{"formula": "Li2Ti4O9", "sg": "P-3c1", "xc": "r2SCAN", "magnetic moment [μ_B/atom]": 0.0}
{"formula": "Mg2PtIn (0001)", "sg": "P63/mmc", "xc": "r2SCAN", "γ_surf [J m-2]": 0.9}